Calculated properties

Crystal; System; Functional; Remark; Result
the asymmetric 60° grain boundary (-9 3 4)/(-5 -1 20) in C11b MoSi2; -; RPBE; "not checked against measurements; a lower structure may exist"; GB energy 1.52 J m⁻²
HI_ads + O_ads → OH_ads + I_ads on silicon-terminated IrSi(011) (indexed with b < a < c); -; rev-vdW-DF2; not checked against measurements; reaction energy for separately adsorbed reactants and products -2.43 eV
GaAs (gallium arsenide); oxygen replacing arsenic neighboring a vacancy on the gallium sublattice, charge -1, spin 1/2, about Cs symmetry, nucleus: As with 3 Ga at 2.43 to 2.47 Å, with the most spin, mean of 2 alike; DD-PBE0 on HSE06 geometries; -; "⁷⁵As nuclear quadrupole coupling constant 42.6 MHz; Voronoi spin population of the atom 0.230 electrons"
gas-phase electron-impact dissociative ionization SiHCl3 + e⁻ → Cl⁺ + SiHCl2 + 2e⁻; -; B2GP-PLYP-D3(BJ)//ωB97X-D3(BJ); not checked against measurements; thermochemical onset at 0 K 17.54 eV
4-layer stack of BN in Ab Bc Ca Ac stacking; sites lettered from the bottom, anions in capitals; HSE06-D3(BJ) on r2SCAN+rVV10 geometries; not checked against measurements; "electrostatic potential jump from the vacuum below to the vacuum above 230.6 mV; P_2D (out of plane, positive upward) 2.042 pC/m"
hydroxylated m-ZrO2(-111) surface (4.5 bridging OH/nm²); "reaction O-H* + Ru(tmm)(CO)3 → O-Ru(CO)3(tmm·H)* (Ru(tmm)(CO)3 = tricarbonyl(trimethylenemethane)ruthenium) at a full inhibitor layer of butanethiol (bound by BuSH + OH* → C4H9S* + H2O; 3.0 per nm²), 1.33 nm² cell"; HSE06-D3(BJ)//r2SCAN+rVV10; not checked against measurements; "energy of the transition state with respect to the separated reactants 0.54 eV; ETS − EIS, with the adsorbed state as initial state (IS) 1.44 eV; increase in TS energy caused by the inhibitor, relative to the uninhibited surface, each at its best site 0.35 eV"
beta-Si3N4; phosphorus interstitial defect, in the lowest form on its migration path; HSE06 hybrid DFT; "a rival form or path lies close; not checked against measurements"; "relaxation volume in charge state +1 with the Fermi level at the valence band maximum 4.5 Å3; relaxation volume in charge state +1 with the Fermi level at the conduction band minimum 6.8 Å3"
6-cation-layer α-Al2O3(11-20) slab (corundum, R-3c) in vacuum; indexed on a 4.8 × 4.8 × 13.0 Å cell, with 2 NH3 taken up on each face per 36 Å² cell; r2SCAN+rVV10; "not checked against measurements; sensitive to the arrangement of H; the k-mesh can miss a band edge"; VBM depth below the mean vacuum level of the two faces 4.95 eV